Computed values

Ba2Sn2Te (R-3m) by DFT (r2SCAN) → density 5.47 g/cm³, energy above competing phases 13 meV/atom, cohesive energy 3.83 eV/atom, states at Fermi level 0.05 per eV per atom
VNiB (vanadium nickel boride) (Cmcm) by DFT (r2SCAN) → density 7.04 g/cm³, energy above competing phases 43 meV/atom, cohesive energy 5.75 eV/atom, states at Fermi level 0.61 per eV per atom
Al5N4 (aluminum nitride) (Cmc2_1) by DFT (r2SCAN) → energy of formation -1.33 eV per atom
B2S3 (Cm) by DFT (r2SCAN) → shear modulus 9 GPa, Young's modulus 21 GPa
Y-Mo compound YMo (C2/m) by DFT (r2SCAN) (remark: the magnetic order is undecided) → net moment 0.05 μB per atom
Ca2NiCoN2 (calcium nickel cobalt nitride) (Pmmm) by DFT (r2SCAN) → energy of formation -0.74 eV per atom
chalcopyrite CuAlS2 (I-42d) by AFQMC on cohesion (against r²SCAN) → correction by AFQMC to the cohesive energy 0.02 eV per atom
U2ReIr3 (P63/mmc) by DFT (r2SCAN) → net moment 0.67 μB per atom